Computed values

bare (111)-oriented aluminum surface, surface Al atom (bonded to 7 Al, and to Si of the adsorbate; 0.3 Å above the adsorbate-free surface's top heavy atom) beside the adsorbed product of the step SiHMe3 → SiMe3* + H*, coverage 0.91 per nm² | r²SCAN+rVV10 (remark: the product may have lower forms) | smallest bond length d(Al–Al) 2.79 angstrom | maximum Al–Al bond length 3.00 angstrom | Al–Si(ads) bond length 2.53 angstrom